Computed values

half-Heusler TiNiPb (F-43m) by LDA => calculated E_gap 0.4 eV
BaLaNiBiO6 (Cm) by r²SCAN (remark: doubtful: it includes the strain energy of another functional's geometry) => ΔEf -2.2 eV atom⁻¹